compound	case	functional	remark	¹⁷O NMR quadrupolar coupling parameter C_Q [MHz]	quadrupolar asymmetry parameter ηQ
underdense amorphous InGaZnO4 of density 5.24 g/cm³	O atom (bonded to 2 Ga and 1 Zn; 3.67 Å from the defect) at interstitial H (charge -1; as H on metal; nearest metals In at 1.7 Å, Ga at 2.7 Å, Zn at 3.0 Å, Zn at 3.3 Å and Ga at 3.5 Å)	DFT-r2SCAN	such values missed their lab check; a learned potential made the glass; usually not the lowest form at this charge	4.89	0.71